Calculated properties

We ran rev-vdW-DF2//r²SCAN+rVV10 on the etch step (*N)2(*NH)SiCl + HF(g) + H2O(g) → (*N)2(*NH)SiF + HCl(g) + H2O(g) (HF replacing Cl, with H2O as the proton's relay) on NH$_2$/NH-terminated β-Si$_3$N$_4$(0001) (6.0 NH$_2$/nm², 6.0 NH/nm²) (1.50 nm² surface cell) (remark: not checked against measurements) and found that its co-adsorption energy of both molecules before reaction (negative if bound) is -1.33 eV.

When the etch step (*O)2Si(OH)2 + H2O(g) + H2O(g) → (*O)Si(OH)3 + *OH + H2O(g) (H2O breaking the Si-O back bond, with a second H2O as the proton's relay; once the site has reacted with 1 H2O) on hydroxylated α-quartz SiO$_2$(10$\bar{1}$0) with 7.6 vicinal silanols nm⁻² (1.31 nm² surface cell) is calculated with HSE06-D3(BJ)//r²SCAN+rVV10 with a ωB97M-V cluster correction (remark: not checked against measurements), the co-adsorption energy of both molecules before reaction (negative if bound) is -1.30 eV, the reaction energy (from the separated reactants to the separated products) is 0.27 eV and the reaction energy (from the separated reactants to the adsorbed products, before desorption) is -0.16 eV.